[r²SCAN] Cs₄(CN)Cl₃ in Aem2: bulk modulus = 17 GPa
[r²SCAN] YO₂ in I4/mmm: bulk modulus = 163 GPa
[r2SCAN+U] Lu5Cu3O12 in P1: bulk modulus = 158 GPa
[r²SCAN] Fe₆Be₂₇B₄ in R3̄m: bulk modulus = 160 GPa
[r2SCAN+U] LiCrHP₂O₇ in P1̄: bulk modulus = 45 GPa
[r²SCAN] Mn₂Ir in Cmmm: bulk modulus = 167 GPa
[r2SCAN+U] Mo₂Si₂O₇ in Fdd2: bulk modulus = 171 GPa
[r2SCAN+rVV10] Ag12PdAu3Te6Cl2 in R32: bulk modulus = 50 GPa
[r²SCAN] VMoC2 in R-3m: bulk modulus = 321 GPa
[r²SCAN] AgSbSe in P2₁/c: bulk modulus = 40 GPa
[r2SCAN+rVV10] P₂S₅ in P31m: bulk modulus = 17 GPa
[r2SCAN+U] CsFeO2 in P212121: bulk modulus = 50 GPa
[r2SCAN+U] ZnCoMn2O4 in I-42m: bulk modulus = 132 GPa
[r²SCAN] Mg₂Sn₃O₈ in P6₃mc: bulk modulus = 132 GPa
[r²SCAN] Ti4B2C3 in P-3m1, no spin: bulk modulus = 256 GPa
[r²SCAN] ZrCoRh₂ in Cmcm: bulk modulus = 189 GPa